Simulation summary

With r2SCAN+rVV10, we obtain for the reaction O-H* + O-Al(NMe2)2* → (O)2Al(NMe2)* + HNMe2 (later ligand exchange; following O-H* + Al(NMe2)3 → O-Al(NMe2)2* + HNMe2; the grafted Al is bonded to one O and one OH of the surface) on non-crystalline SiO2 bearing 4.1 surface OH groups per nm² (1.45 nm² surface cell) (remark: one patch of a glass that a learned potential made) a zero-point correction to the activation barrier (from the start of the path) of -0.08 eV.